Simulation summary

Task: estimate the r2SCAN+U result for RuCrO₄ (#109).
Answer: volumetric mass density 5.88 g/cm^3